Relaxed structures from a DFT study of these cases:
- Pt on Si's site with added H near the interface of Si3N4 on Si(001)
- Pt on Si's site near the interface of Si3N4 on Si(001)

They can include metastable forms and reference structures, such as a clean host or a free molecule. Learned potentials proposed many of the starting structures, and made any amorphous part.

A periodic cell (H19N72PtSi162, charge -1), relaxed in r2SCAN:
254
Lattice="11.5491 0 0 0 11.5491 0 0.5542 0.4135 28.1478" pbc="T T T"
N 6.864 3.528 0.024
Si 6.564 8.949 0.042
N 11.401 5.027 0.094
N 6.56 10.637 0.12
H 0.114 5.987 0.285
N 4.043 3.928 0.464
N 4.162 0.225 0.573
Si 9.716 0.457 0.799
Si 9.922 4.556 0.981
Si 9.72 8.467 0.97
Si 2.484 3.456 1.145
Si 5.646 3.793 1.212
Si 2.554 11.516 1.236
Si 2.821 7.719 1.32
Si 5.651 11.412 1.412
Si 5.216 7.828 1.541
Si 9.97 2.365 2.219
Si 2.133 5.657 2.336
Si 9.773 6.388 2.374
Si 5.891 5.802 2.503
Si 9.636 10.202 2.482
Si 5.998 1.913 2.577
Si 2.172 9.632 2.57
Si 2.272 1.801 2.705
Si 5.723 9.672 2.925
Si 8.041 2.155 3.727
Si 0.193 6.045 3.69
Si 0.206 2.141 3.787
Si 7.877 6.041 3.767
Si 0.109 9.877 3.759
Si 3.973 5.762 3.882
Si 7.831 9.839 3.951
Si 4.152 1.922 4.056
Si 3.847 9.725 4.217
Si 0.191 4.103 5.106
Si 7.936 4.072 5.116
Si 0.184 7.913 5.123
Si 0.174 0.214 5.189
Si 7.9 0.26 5.225
Si 7.861 7.874 5.237
Si 4.054 3.92 5.3
Si 3.959 7.689 5.312
Si 4.013 0.111 5.492
Si 9.838 4.052 6.513
Si 9.831 7.838 6.528
Si 9.82 0.165 6.594
Si 2.07 4.021 6.562
Si 6.027 4.022 6.561
Si 2.03 7.831 6.604
Si 5.939 7.824 6.595
Si 2.02 0.19 6.686
Si 6.02 0.174 6.684
Si 9.824 2.141 7.906
Si 9.832 5.943 7.931
Si 9.831 9.737 7.922
Si 2.046 2.142 7.983
Si 5.986 2.135 7.979
Si 2.065 5.923 7.959
Si 5.977 5.921 7.962
Si 2.077 9.749 7.965
Si 5.983 9.739 7.969
Si 4.016 2.14 9.292
Si 7.926 2.135 9.306
Si 11.693 2.138 9.345
Si 4.016 5.939 9.291
Si 7.906 5.942 9.304
Si 11.727 5.918 9.343
Si 7.918 9.7 9.303
Si 11.726 9.727 9.34
Si 4.025 9.757 9.296
Si 7.942 11.686 10.545
Si 4.02 0.164 10.583
Si 11.733 0.155 10.61
Si 11.739 4.043 10.748
Si 4.005 4.051 10.686
Si 7.908 4.06 10.697
Si 4.018 7.834 10.699
Si 7.876 7.808 10.742
Si 11.734 7.809 10.748
Si 6.006 11.716 11.827
Si 2.105 0.224 11.95
Si 5.943 4.054 12.013
Si 9.819 11.661 11.951
Si 2.129 4.022 12.12
Si 9.816 4.053 12.085
Si 2.124 7.825 12.128
Si 5.915 7.816 12.11
Si 9.8 7.773 12.112
Si 5.945 2.037 13.185
Si 9.864 2.043 13.263
Si 2.075 9.868 13.319
Si 5.966 9.876 13.272
Si 2.259 2.053 13.423
Si 9.794 9.755 13.351
Si 5.882 5.877 13.544
Si 2.137 5.907 13.585
Si 9.803 5.901 13.592
Si 7.891 2.018 14.452
Si 11.783 2.013 14.563
Si 4.032 10.119 14.578
Si 7.855 9.753 14.675
Si 11.708 9.784 14.711
Pt 4.204 2.293 14.772
Si 7.805 5.831 14.916
Si 11.766 5.906 14.986
Si 4.015 5.885 15.089
H 5.658 2.478 15.46
Si 4.107 8.257 15.949
Si 7.826 11.752 15.902
Si 11.624 11.736 16.014
Si 3.963 0.428 16.145
Si 7.842 3.718 16.057
Si 11.732 3.767 16.094
Si 7.759 7.866 16.133
Si 11.835 7.972 16.236
Si 3.94 3.673 16.697
H 9.608 9.785 17.134
Si 9.66 0.685 17.276
Si 9.787 3.161 17.271
Si 9.731 8.294 17.298
Si 5.894 8.545 17.45
Si 2.348 8.685 17.394
Si 5.998 11.733 17.38
Si 1.96 11.803 17.407
Si 6.142 3.25 17.669
Si 1.795 3.315 17.777
N 6.06 10.15 18.159
N 2.1 10.252 18.26
N 1.576 1.637 18.507
N 6.293 1.562 18.467
N 2.764 7.448 18.559
N 5.65 7.397 18.74
H 6.368 6.678 18.785
N 9.8 4.006 18.875
H 11.576 7.196 18.921
H 6.796 10.115 18.874
N 6.661 4.36 18.972
N 1.317 4.545 18.974
Si 4.178 6.853 19.413
N 11.121 9.896 19.444
Si 9.909 11.159 19.394
N 4.019 5.124 19.465
Si 1.35 7.346 19.553
Si 9.817 8.712 19.607
Si 8.23 4.076 19.682
Si 11.318 4.253 19.771
Si 1.235 10.158 19.791
Si 0.748 1.364 20.063
N 8.735 10.07 20.115
Si 6.42 1.696 20.215
Si 5.376 4.319 20.199
N 10.638 0.857 20.259
Si 2.466 4.915 20.276
H 10.017 1.641 20.429
N 7.829 2.624 20.627
N 1.628 8.749 20.562
N 5.112 2.72 20.709
N 0.48 2.921 20.668
N 1.745 6.354 20.837
N 1.575 11.539 20.821
H 3.999 10.255 20.873
N 9.299 7.763 20.992
H 6.13 8.678 21.03
N 8.396 5.053 21.103
N 4.162 7.195 21.195
N 10.952 5.074 21.286
N 5.992 0.569 21.507
Si 2.583 7.745 21.536
H 6.518 5.805 21.624
Si 8.349 9.218 21.594
N 5.782 5.112 21.687
Si 9.597 6.154 21.69
N 6.621 9.222 21.74
N 3.084 4.387 21.825
N 3.986 10.402 21.885
Si 8.298 3.592 22.003
Si 11.245 3.492 22.054
Si 4.887 1.803 22.154
Si 4.283 5.719 22.217
Si 2.649 11.48 22.228
Si 5.701 10.579 22.288
N 3.172 1.581 22.366
N 9.783 2.782 22.397
H 11.597 8.754 22.468
Si 2.504 3.113 22.837
H 11.026 11.574 22.8
N 11.312 7.979 23.056
N 2.415 8.086 23.125
N 0.821 3.045 23.224
N 8.965 9.543 23.231
N 9.29 6.422 23.426
N 7.989 3.81 23.72
N 5.442 2.036 23.817
Si 9.82 8.089 23.829
N 2.102 10.844 23.813
N 10.894 11.526 23.811
N 8.223 0.945 23.861
Si 9.103 2.417 23.913
N 4.215 5.955 23.925
Si 1.108 7.436 23.937
N 6.053 10.825 24.002
N 1.356 5.794 24.1
H 4.436 7.924 24.246
Si 9.23 11.082 24.175
Si 2.672 9.254 24.324
Si 6.588 0.884 24.442
N 3.082 3.531 24.38
H 0.592 5.279 24.526
Si 8.392 5.329 24.482
Si 2.825 5.205 24.75
N 4.305 8.824 24.7
Si 11.984 2.743 24.844
Si 0.801 11.541 24.774
N 7.042 6.301 24.89
Si 5.494 5.641 25.02
N 10.277 2.508 25.082
Si 4.468 2.797 25.068
N 1.41 8.436 25.335
Si 5.562 9.772 25.286
N 1.295 1.486 25.537
N 10.101 8.398 25.556
N 5.241 4.139 25.793
N 11.948 4.083 25.908
N 8.813 10.836 25.854
N 9.119 4.889 26.014
N 11.888 10.716 26.148
N 6.581 1.01 26.188
N 3.929 1.731 26.314
Si 10.308 3.724 26.255
N 6.987 8.839 26.282
Si 11.666 9.038 26.264
Si 6.77 7.075 26.447
Si 8.823 9.225 26.354
N 2.815 5.337 26.492
N 4.756 10.58 26.523
N 5.194 6.519 26.576
Si 2.31 1.715 26.94
Si 5.042 0.635 27
H 4.044 10.038 26.995
Si 8.006 11.938 27.029
Si 4.444 5.061 27.073
Si 1.419 4.573 27.163
H 10.26 3.259 27.638
Si 8.587 5.084 27.682
N 7.793 6.583 27.691
Si 12.002 11.076 27.826
N 9.038 1.327 27.9
N 2.06 3.178 27.939
H 2.995 8.317 28.037
N 11.608 9.247 28.03
N 2.043 11.88 27.993
H 7.761 2.974 28.116
H 8.387 7.312 28.077
N 8.847 9.001 28.064

A periodic cell (H19N72PtSi162, charge +1), relaxed in r2SCAN:
254
Lattice="11.5491 0 0 0 11.5491 0 0.5542 0.4135 28.1478" pbc="T T T"
N 6.866 3.522 0.031
Si 6.57 8.944 0.042
N 11.409 5.02 0.099
N 6.566 10.632 0.127
H 0.103 5.989 0.268
N 4.042 3.927 0.469
N 4.162 0.212 0.577
Si 9.721 0.452 0.799
Si 9.928 4.546 0.979
Si 9.726 8.463 0.969
Si 2.485 3.45 1.147
Si 5.645 3.787 1.214
Si 2.554 11.51 1.239
Si 2.811 7.712 1.322
Si 5.65 11.403 1.415
Si 5.209 7.822 1.537
Si 9.968 2.359 2.22
Si 2.122 5.651 2.342
Si 9.768 6.38 2.373
Si 5.881 5.797 2.503
Si 9.63 10.195 2.485
Si 5.992 1.905 2.578
Si 2.159 9.621 2.574
Si 2.266 1.794 2.706
Si 5.713 9.66 2.928
Si 8.035 2.146 3.723
Si 0.177 6.037 3.696
Si 0.198 2.131 3.788
Si 7.868 6.032 3.76
Si 0.092 9.865 3.767
Si 3.962 5.755 3.883
Si 7.821 9.829 3.95
Si 4.144 1.914 4.054
Si 3.835 9.715 4.217
Si 0.172 4.092 5.107
Si 7.92 4.063 5.109
Si 0.153 7.903 5.14
Si 0.156 0.205 5.19
Si 7.885 0.252 5.22
Si 7.841 7.86 5.233
Si 4.038 3.91 5.298
Si 3.94 7.678 5.315
Si 3.996 0.102 5.49
Si 9.814 4.04 6.512
Si 9.789 7.825 6.548
Si 9.797 0.158 6.594
Si 2.051 4.013 6.556
Si 6.011 4.012 6.553
Si 2.006 7.824 6.605
Si 5.922 7.812 6.592
Si 2.001 0.182 6.682
Si 6.004 0.164 6.678
Si 9.794 2.132 7.908
Si 9.798 5.916 7.946
Si 9.783 9.738 7.931
Si 2.022 2.134 7.975
Si 5.961 2.126 7.969
Si 2.04 5.91 7.954
Si 5.955 5.905 7.956
Si 2.048 9.743 7.961
Si 5.96 9.73 7.962
Si 3.99 2.132 9.279
Si 7.889 2.13 9.311
Si 11.666 2.128 9.337
Si 3.993 5.936 9.277
Si 7.864 5.925 9.32
Si 11.704 5.9 9.342
Si 4.003 9.739 9.281
Si 7.868 9.712 9.33
Si 11.685 9.7 9.323
Si 7.877 0.162 10.589
Si 3.986 11.7 10.556
Si 11.66 11.68 10.573
Si 3.974 4.046 10.665
Si 7.867 4.03 10.723
Si 11.705 4.023 10.748
Si 4.002 7.822 10.69
Si 7.862 7.801 10.737
Si 11.714 7.789 10.742
Si 5.909 0.188 11.888
Si 2.042 11.667 11.874
Si 5.87 4.08 12.044
Si 9.773 11.652 11.963
Si 2.114 4.021 12.112
Si 9.783 4.058 12.097
Si 2.11 7.788 12.113
Si 5.905 7.819 12.089
Si 9.785 7.766 12.105
Si 2.16 1.954 13.281
Si 9.799 2.044 13.256
Si 5.845 2.079 13.265
Si 9.779 9.742 13.349
Si 2.047 9.818 13.307
Si 5.962 9.858 13.27
Si 2.138 5.892 13.599
Si 5.89 5.913 13.551
Si 9.8 5.909 13.595
Si 7.817 2.029 14.519
Si 4.015 10.077 14.538
Si 11.743 2 14.582
Si 7.848 9.746 14.673
Si 11.692 9.76 14.706
Pt 3.951 2.356 14.759
Si 7.812 5.856 14.924
Si 11.765 5.914 14.986
Si 4.041 5.956 15.088
H 5.23 2.969 15.61
Si 7.845 11.734 15.912
Si 3.983 0.389 16.044
Si 4.114 8.271 15.959
Si 11.604 11.713 16.003
Si 7.88 3.754 16.076
Si 11.74 3.778 16.081
Si 7.765 7.882 16.149
Si 11.832 7.971 16.245
Si 4.1 3.876 16.729
H 9.617 9.79 17.126
Si 9.67 0.683 17.29
Si 9.818 3.158 17.284
Si 9.738 8.303 17.314
Si 2.354 8.684 17.386
Si 1.952 11.803 17.381
Si 6.016 11.764 17.369
Si 5.898 8.568 17.453
Si 1.799 3.305 17.744
Si 6.231 3.28 17.711
N 6.028 10.186 18.146
N 2.121 10.267 18.23
N 1.62 1.645 18.466
N 6.306 1.588 18.459
N 2.782 7.441 18.536
N 5.657 7.425 18.737
H 6.417 6.759 18.849
N 9.837 4.009 18.871
N 1.364 4.529 18.945
H 11.598 7.186 18.9
H 6.712 10.155 18.912
N 6.708 4.384 18.992
N 4.051 5.117 19.434
Si 4.194 6.856 19.41
N 11.149 9.898 19.426
Si 9.937 11.157 19.404
Si 1.371 7.342 19.538
Si 9.838 8.717 19.622
Si 8.274 4.084 19.699
Si 11.358 4.257 19.769
Si 1.263 10.163 19.784
Si 0.793 1.371 20.06
N 8.768 10.08 20.131
N 10.682 0.878 20.216
Si 6.45 1.701 20.23
Si 5.409 4.33 20.214
Si 2.5 4.906 20.269
H 10.06 1.656 20.409
N 1.657 8.746 20.536
N 7.867 2.623 20.619
N 5.146 2.728 20.711
N 0.529 2.929 20.66
N 1.767 6.345 20.814
N 1.614 11.545 20.801
H 4.029 10.275 20.865
N 9.317 7.761 20.99
H 6.142 8.663 21.047
N 8.431 5.05 21.115
N 4.175 7.188 21.184
N 10.984 5.071 21.278
N 6.014 0.569 21.502
Si 2.597 7.742 21.529
H 6.546 5.821 21.636
Si 8.368 9.216 21.609
N 5.805 5.132 21.688
Si 9.631 6.157 21.703
N 6.641 9.224 21.736
N 3.118 4.387 21.814
N 4.01 10.404 21.878
Si 8.333 3.586 22.011
Si 11.275 3.487 22.053
Si 4.911 1.805 22.16
Si 4.303 5.724 22.227
Si 2.677 11.481 22.232
Si 5.722 10.577 22.294
N 3.195 1.585 22.354
N 9.814 2.771 22.391
H 11.607 8.781 22.511
Si 2.53 3.114 22.837
H 11.041 11.564 22.803
N 11.322 7.969 23.047
N 2.424 8.087 23.114
N 0.848 3.04 23.219
N 8.983 9.536 23.238
N 9.314 6.415 23.433
N 8.016 3.801 23.717
N 5.461 2.034 23.819
Si 9.837 8.082 23.842
N 2.118 10.844 23.804
N 10.91 11.519 23.813
N 8.241 0.94 23.86
Si 9.13 2.406 23.914
N 4.232 5.957 23.929
Si 1.121 7.431 23.934
N 6.07 10.823 24.003
N 1.375 5.788 24.089
H 4.45 7.917 24.247
Si 9.246 11.077 24.185
Si 2.687 9.251 24.319
Si 6.606 0.881 24.448
N 3.104 3.532 24.376
H 0.611 5.277 24.524
Si 8.409 5.321 24.489
N 4.32 8.823 24.688
Si 12.006 2.743 24.843
Si 2.839 5.205 24.754
Si 0.817 11.539 24.776
N 7.059 6.296 24.891
Si 5.511 5.639 25.027
N 10.301 2.503 25.081
Si 4.484 2.795 25.074
N 1.423 8.435 25.326
Si 5.575 9.767 25.287
N 1.314 1.484 25.533
N 10.116 8.395 25.561
N 5.254 4.138 25.797
N 11.964 4.087 25.901
N 8.826 10.834 25.86
N 9.129 4.876 26.02
N 11.906 10.712 26.149
N 6.591 1.004 26.192
N 3.941 1.729 26.318
Si 10.326 3.718 26.257
N 6.999 8.836 26.284
Si 11.681 9.034 26.266
Si 8.835 9.221 26.359
N 2.826 5.337 26.493
Si 6.785 7.072 26.45
N 4.763 10.575 26.521
N 5.208 6.517 26.578
Si 2.321 1.713 26.942
Si 5.049 0.628 27.003
H 4.051 10.032 26.991
Si 8.014 11.933 27.035
Si 4.454 5.061 27.077
Si 1.428 4.573 27.163
H 10.29 3.251 27.641
Si 8.591 5.074 27.686
N 7.805 6.577 27.696
Si 12.01 11.073 27.827
N 9.044 1.327 27.904
N 2.065 3.176 27.94
H 2.981 8.308 28.04
N 11.616 9.244 28.032
N 2.048 11.879 27.996
H 7.761 2.968 28.121
H 8.402 7.304 28.079
N 8.853 8.996 28.068

A periodic cell (H19N72PtSi162, charge +1), relaxed in r2SCAN:
254
Lattice="11.5491 0 0 0 11.5491 0 0.5542 0.4135 28.1478" pbc="T T T"
N 6.864 3.53 0.03
Si 6.571 8.95 0.049
N 11.409 5.028 0.084
N 6.565 10.639 0.123
H 0.116 5.992 0.266
N 4.043 3.939 0.46
N 4.164 0.224 0.568
Si 9.721 0.46 0.796
Si 9.933 4.557 0.979
Si 9.728 8.467 0.973
Si 2.485 3.465 1.144
Si 5.644 3.803 1.216
Si 2.556 11.524 1.238
Si 2.817 7.732 1.33
Si 5.652 11.419 1.411
Si 5.213 7.838 1.549
Si 9.972 2.37 2.22
Si 2.128 5.671 2.348
Si 9.775 6.391 2.376
Si 5.888 5.813 2.513
Si 9.635 10.209 2.482
Si 5.994 1.922 2.581
Si 2.166 9.644 2.58
Si 2.27 1.811 2.706
Si 5.718 9.684 2.931
Si 8.038 2.17 3.728
Si 0.186 6.063 3.706
Si 0.203 2.153 3.793
Si 7.878 6.059 3.774
Si 0.1 9.892 3.77
Si 3.968 5.78 3.892
Si 7.827 9.859 3.953
Si 4.147 1.937 4.059
Si 3.842 9.743 4.223
Si 0.181 4.117 5.114
Si 7.93 4.088 5.12
Si 0.165 7.937 5.146
Si 0.163 0.23 5.201
Si 7.891 0.278 5.23
Si 7.853 7.899 5.243
Si 4.046 3.935 5.305
Si 3.95 7.71 5.323
Si 4.003 0.129 5.499
Si 9.826 4.074 6.523
Si 9.805 0.19 6.609
Si 2.061 4.042 6.566
Si 6.02 4.043 6.563
Si 5.932 7.849 6.603
Si 2.018 7.858 6.616
Si 9.806 7.879 6.56
Si 2.01 0.211 6.695
Si 6.01 0.195 6.691
Si 9.806 2.163 7.921
Si 9.807 5.969 7.939
Si 2.036 2.165 7.988
Si 5.971 2.159 7.982
Si 2.051 5.944 7.961
Si 5.965 5.943 7.963
Si 2.062 9.776 7.982
Si 5.97 9.764 7.981
Si 9.802 9.785 7.971
Si 4.003 2.173 9.298
Si 7.901 2.167 9.322
Si 4.005 5.974 9.287
Si 7.883 5.969 9.317
Si 11.705 5.96 9.335
Si 4.015 9.776 9.309
Si 11.683 2.17 9.351
Si 7.873 9.749 9.36
Si 11.719 9.759 9.372
Si 4.013 0.195 10.583
Si 7.888 0.206 10.614
Si 11.715 0.203 10.638
Si 3.987 4.093 10.681
Si 7.875 4.083 10.715
Si 11.693 4.087 10.729
Si 4.009 7.854 10.713
Si 7.861 7.827 10.761
Si 11.729 7.828 10.767
Si 5.93 0.224 11.927
Si 2.12 0.215 11.966
Si 5.904 4.115 12.045
Si 9.795 11.68 11.978
Si 2.085 4.125 12.082
Si 9.787 4.084 12.097
Si 2.125 7.844 12.149
Si 5.901 7.833 12.128
Si 9.793 7.787 12.118
Si 9.803 2.07 13.266
Si 2.176 2.153 13.309
Si 5.84 2.15 13.282
Si 2.083 9.877 13.347
Si 5.966 9.882 13.29
Si 9.796 9.763 13.357
Si 2.137 5.941 13.642
Si 5.862 5.917 13.605
Si 9.794 5.921 13.607
H 3.947 3.793 14.075
Si 7.815 2.008 14.54
Si 11.761 2.023 14.602
Si 4.049 10.085 14.593
Si 7.863 9.739 14.674
Si 11.707 9.789 14.713
Pt 4.018 2.326 14.766
Si 7.803 5.847 14.934
Si 11.751 5.933 15.003
Si 4.015 5.958 15.21
Si 7.852 11.709 15.928
Si 4.119 8.271 15.969
Si 11.652 11.728 16.025
Si 4.038 0.378 16.108
Si 7.843 3.734 16.078
Si 11.711 3.79 16.098
Si 7.769 7.871 16.148
Si 11.828 7.993 16.247
H 9.596 9.799 17.147
Si 9.688 0.673 17.289
Si 9.783 3.14 17.287
Si 3.977 4.235 17.345
Si 9.732 8.31 17.313
Si 2.35 8.697 17.382
Si 6.032 11.687 17.397
Si 2.01 11.79 17.406
Si 5.907 8.545 17.456
Si 6.194 3.18 17.682
Si 1.751 3.282 17.768
N 6.087 10.129 18.202
N 2.109 10.25 18.265
N 6.318 1.526 18.472
N 1.606 1.626 18.502
N 2.755 7.415 18.517
N 5.64 7.363 18.709
N 9.798 3.984 18.881
N 1.278 4.529 18.938
H 6.417 6.733 18.886
H 11.567 7.173 18.882
H 6.829 10.093 18.914
N 6.688 4.322 18.957
N 4.005 5.026 19.241
Si 4.165 6.841 19.361
N 11.127 9.886 19.446
Si 9.923 11.151 19.413
Si 1.338 7.327 19.516
Si 9.816 8.708 19.62
Si 8.244 4.055 19.699
Si 11.299 4.238 19.776
Si 1.24 10.145 19.792
Si 0.773 1.353 20.073
N 8.744 10.071 20.131
Si 6.445 1.655 20.229
Si 5.397 4.252 20.161
Si 2.409 4.871 20.248
N 10.662 0.862 20.25
H 10.039 1.638 20.449
N 1.634 8.717 20.528
N 7.836 2.608 20.636
N 5.114 2.673 20.682
N 0.511 2.923 20.666
N 1.73 6.32 20.794
N 1.589 11.521 20.818
H 4.031 10.277 20.852
N 9.297 7.75 20.989
H 6.155 8.686 20.999
N 8.397 5.039 21.11
N 4.13 7.107 21.124
N 10.95 5.059 21.283
N 6.009 0.539 21.507
H 6.519 5.779 21.531
Si 2.567 7.71 21.512
N 5.763 5.107 21.593
Si 8.359 9.207 21.613
Si 9.601 6.147 21.7
N 6.631 9.196 21.742
N 3.115 4.358 21.751
N 4.001 10.381 21.869
Si 8.315 3.576 22.016
Si 11.258 3.482 22.059
Si 4.9 1.77 22.153
Si 4.285 5.685 22.194
Si 2.665 11.455 22.228
N 3.184 1.56 22.345
Si 5.712 10.551 22.299
N 9.799 2.765 22.394
H 11.603 8.78 22.512
Si 2.521 3.09 22.813
H 11.04 11.559 22.801
N 11.321 7.963 23.044
N 2.433 8.065 23.099
N 0.843 3.036 23.214
N 8.979 9.528 23.238
N 9.309 6.407 23.43
N 8.001 3.796 23.72
N 5.458 2.018 23.804
Si 9.836 8.075 23.841
N 2.117 10.824 23.802
N 10.911 11.512 23.811
N 8.238 0.93 23.856
Si 9.118 2.399 23.918
N 4.241 5.932 23.89
Si 1.121 7.419 23.924
N 6.067 10.807 24.002
N 1.38 5.774 24.062
H 4.462 7.913 24.229
Si 9.247 11.07 24.184
N 3.114 3.525 24.338
Si 2.688 9.233 24.313
Si 6.604 0.866 24.442
H 0.62 5.26 24.501
Si 8.407 5.317 24.491
Si 2.843 5.191 24.732
N 4.322 8.811 24.681
Si 12 2.736 24.84
Si 0.82 11.531 24.773
N 7.058 6.295 24.883
Si 5.511 5.635 25.011
N 10.295 2.501 25.079
Si 4.485 2.786 25.058
N 1.423 8.419 25.317
Si 5.573 9.758 25.292
N 1.316 1.48 25.525
N 10.116 8.391 25.56
N 5.25 4.133 25.779
N 11.963 4.085 25.889
N 8.827 10.831 25.859
N 9.128 4.875 26.019
N 11.916 10.703 26.145
N 6.588 0.999 26.182
N 3.939 1.729 26.305
Si 10.325 3.718 26.256
N 6.995 8.835 26.281
Si 11.684 9.027 26.265
Si 6.779 7.072 26.442
Si 8.835 9.219 26.36
N 2.826 5.328 26.468
N 4.753 10.573 26.515
N 5.2 6.515 26.555
Si 2.321 1.714 26.939
Si 5.046 0.628 26.996
H 4.049 10.031 26.998
Si 8.015 11.935 27.032
Si 4.453 5.056 27.063
Si 1.427 4.574 27.152
H 10.299 3.255 27.641
Si 8.592 5.079 27.687
N 7.798 6.579 27.688
Si 12.011 11.073 27.825
N 9.046 1.333 27.894
N 2.068 3.182 27.932
H 2.991 8.328 28.047
N 11.616 9.244 28.03
N 2.049 11.884 27.994
H 7.757 2.975 28.126
H 8.387 7.309 28.078
N 8.852 8.997 28.068
